First-principles data

Ta2O3Br3 (Amm2, orthorhombic), gap: G0W0, wavelength: 421, thickness: 500 by r²SCAN with independent particles and G0W0's gap -> absorption coefficient at 421 nm 0.92 per μm, limiting solar efficiency of a film 500 nm thick 2.8 %, electronic permittivity by independent particles 3.54